Computed values

At the HSE level, monoclinic Cd<sub>3</sub>ZnSe<sub>3</sub>Te (Cm) (uniaxial strain ε = +1.5% along [100]) shows a calculated band-gap energy of 1.3 eV.
According to LDA+SOC, Li3PS4 (P-43m) has a calculated band-gap energy of 1.2 eV.
At the HSE level, rhombohedral Ba<sub>3</sub>Al<sub>4</sub>O<sub>9</sub> (R-3m) shows a calculated band-gap energy of 5.7 eV.
At the HSE12 level, cubic Mn<sub>3</sub>Rh (Pm-3m) shows a calculated band-gap energy of 0.0 eV.
According to r²SCAN, tetragonal SrAu<sub>2</sub>ZnSn (I-4m2) has a calculated band-gap energy of 0.0 eV.
At the r²SCAN+D3(BJ) level, orthorhombic In<sub>2</sub>Ga<sub>3</sub>P<sub>2</sub>As<sub>3</sub> (Imm2) shows a calculated band-gap energy of 0.7 eV.
At the r²SCAN+rVV10 level, monoclinic Pb<sub>2</sub>ZnO<sub>2</sub>Br<sub>2</sub> (C2/m) shows a calculated band-gap energy of 2.7 eV.
At the LDA level, cubic NO<sub>2</sub> (Im-3) (under 2 GPa) shows a calculated band-gap energy of 2.7 eV.
According to BEEF-vdW, MoSi2-type Zr<sub>2</sub>Pd (I4/mmm) has a calculated band-gap energy of 0.0 eV.
At the optB88-vdW level, Pt2CuAl6 (P-3m1) shows a calculated band-gap energy of 0.0 eV.
At the TM level, cubic Mg<sub>4</sub>Se<sub>3</sub>O (P-43m) (keeping the Mg<sub>4</sub>Te<sub>3</sub>O lattice) shows a calculated band-gap energy of 0.9 eV.
At the rVV10+SOC level, trigonal Hf<sub>2</sub>SnS<sub>3</sub>Te<sub>3</sub> (P3m1) shows a calculated band-gap energy of 0.0 eV.